Computed values

mBJ run on ordered MnZr0.5Ti0.5O3 (R3, rhombohedral) finished: maximum local spin moment = 4.551 μB
PBE+U run on RbCrSi3O8 (P-1, triclinic) finished: maximum local spin moment = 2.900 μB
DFT-PBEsol run on HfTiV2O8 (Pm), +1.6% biaxial strain in the (010) plane finished: maximum local spin moment = 0.916 μB
PBE+U run on Mn3Co4CdO12 (Im-3, cubic) finished: maximum local spin moment = 3.940 μB